Calculated properties

Within r2SCANh, Be7Cd8ZnSi16As32 (space group No. 82) is found to have a theoretical energy band gap of 1.92 eV.

Within r2SCAN, TaRhGa (space group No. 62) is found to have a theoretical energy band gap of 0.00 eV.